DFT results

1. Li3(O2)F [R-3m]: the Bethe-Salpeter equation for an X-ray absorption spectrum (on r2SCAN's bands) BSE-calculated cross-section σ at the first peak of the oxygen K-edge NEXAFS spectrum 5.74 Mb